Computed values

Co2Ni2Re (space group No. 12) by DFT (r2SCAN) => highest magnetic moment on any atom 1.66 μ_B, Js 0.00 T, absolute DOS spin polarization at EF 0.00 %, energy gain of the FM state over the most stable alternative spin configuration -62 meV per magnetic atom
FeO16Sn3Ti4 (space group No. 12) by r²SCAN+U => highest magnetic moment on any atom 3.40 μ_B, Js 0.00 T, energy gain of the FM state over the most stable alternative spin configuration -4.6 meV per magnetic atom